Simulation summary

Within DFT-HSE06, Sr2HfSe4 (space group I4/mmm) (at the lattice parameters of Ba2HfSe4) is found to have a nearest-neighbor distance averaged over all atoms of 2.773 Å and a mean Sr-site bond distance (CN = 9) of 3.519 Å.
Within r²SCAN-L, CaYPt2Ga (space group Imm2) (remark: doubtful: it includes the strain energy of another functional's geometry) is found to have a formation energy of -1.0 eV per atom.